Computed values

CaMg14Zr (space group P4/mmm), neutral Zr-on-Mg antisite (site 4 of 5), 32-atom cell
functional: HSE06 hybrid DFT
DOS within ~0.4 eV of EF: 0.490 states/eV per atom